Computed values

near-interfacial F_i defect in an a-HfO$_{2}$/a-InGaZn$_{4}$O$_{7}$ stack, 6.1 Å into the amorphous InGaZn4O7 from interface 1, bonded to 1 In + 1 Zn at charge -1 | HISS (remark: one site in one model; shallow levels aren't counted) | Fermi-level-independent charge state in the band gap of amorphous InGaZn$_{4}$O$_{7}$: -1 e